Simulation summary

Calculations on an O atom (bonded to 2 Ga and 1 Zn; 3.42 Å from the defect) at interstitial H (charge -1; as a hydroxyl; nearest metals Ga at 2.3 Å, Zn at 2.6 Å, In at 2.8 Å, In at 2.8 Å and Zn at 2.9 Å) in low-density non-crystalline InGaZnO4 (mass density 5.53 g/cm³) with LAK on r2SCAN geometries (remark: such values missed their lab check; a learned potential made the glass; it may ionize in a larger cell; metals trap two of the electrons, and in HSE06 such forms are almost never as stable as charge +1; includes a lasting rearrangement of the glass; the sign means little, as η is near 1) yield a ¹⁷O quadrupole coupling C_Q (eQV_zz/h) of 2.49 MHz.